DFT results

Calculations on GaIn2Sc3N6 [Amm2] with PBEsol yield a ΔH_f of -0.93 eV atom⁻¹.
Calculations on zinc tungsten oxide (ZnWO4) [I41/a] with PBEsol yield an ε_s of 29.5. Measurements on ZnWO4 (P2/c) find a static permittivity of 16.6.
Calculations on Cd8SeTe7 [P-42m] (at the lattice parameters of Hg8SeTe7) with HISS yield a computed electronic band gap of 1.86 eV.
Calculations on RuInCsH6 [P312] with r2SCAN yield a ΔH_f of -0.19 eV atom⁻¹.
Calculations on BiInO2 [P63/mmc] (-3.6% (11-20) biaxial strain) with r2SCAN yield an a-axis length of 3.294 Å, a c-axis length of 13.32 Å, a ρ of 9.124 g cm⁻³, an average nearest-neighbor distance ⟨d_NN⟩ of 2.184 Å, a shortest In–neighbor distance in the first coordination shell of 2.143 Å and a maximum first-shell bond length around indium of 2.213 Å.
With r2SCAN, we obtain for B2NP [I-42d] (at p = 1.5 GPa) a dilatation ΔV/V of -0.607 %.
Calculations on Au2Hf [I4/mmm] (at the lattice parameters of TiAu2) with PBEsol (remark: without LO-TO splitting) yield a highest optical phonon frequency at Γ of 181 cm-1.
With r2SCAN+D3(BJ), we obtain for tetradymite-type Sb2SeTe2 ([1-100], [0001] shear strain component = +6.75%) an E_strain of 5.123 meV per atom and a shear component of the stress tensor of 0.574 GPa.
With PBEsol, we obtain for HgHf2I2Br2 [C2/m] an electron band mass of 0.43 m_e.
With TM, we obtain for scandium oxysulphide (Sc2O2S) [P-3m1] a computed electronic band gap of 2.19 eV.
With SevenNet-0 (machine-learned potential), we obtain for SnLi2Se3 [Imm2] a compression modulus of 25 GPa.
Calculations on In2Ga2BN5 [I-4m2] with HSE06 yield an atomic volume of 11.5 Å^3/atom.
Calculations on Si3GeSn2 [P3m1] (-2.25% biaxial strain in the (0001) plane) with r2SCAN yield a computed minimum vertical band gap of 0.306 eV.
Calculations on SnGeS4 [I-4] with PET-OMAD-S (machine-learned potential) yield an atomic volume of 25.5 Å^3/atom.
Calculations on BaLaHf2O6 [P4/mmm] with optPBE-vdW yield a ΔH_f of -3.55 eV atom⁻¹.
With TM, we obtain for NbLi3S3Te [R3m] (+1% (0001) biaxial strain) a computed electronic band gap of 2.33 eV.